Computed values

| crystal | case | functional | remark | result |
|---|---|---|---|---|
| free-standing (001) slab of polar orthorhombic (Pca21) Hf0.5Zr0.5O2 with 6 cation layers | polar axis c, Hf and Zr in alternate planes, 1×2 cell, with 2 × (OH⁻ added on the positive face and H⁺ added on the negative face), doped with 1 Ta for Hf and 1 N for O per 53 Å² cell, dopants in the middle layers | one-shot HSE06 on r²SCAN+rVV10 orbitals and geometries | not checked against measurements | E_sol (monoclinic TaON consumed, monoclinic HfO2 released) 0.510 eV per Ta |
| free-standing (100) slab of polar orthorhombic (Pca21) ZrO2 with 6 cation layers | polarization along c, 1×2 supercell of 51 Å², unpassivated, 1 Ta on Zr sites and 1 N on O sites, dopants in the first subsurface cation layer | PBEsol on r²SCAN+rVV10 geometries | not checked against measurements; the doped film is only metastable | E_sol (monoclinic TaON consumed, monoclinic ZrO2 released) 0.423 eV per Ta; change in the vacuum level difference across the slab relative to the undoped slab (surface closer to the dopants minus surface farther away) -0.07 eV |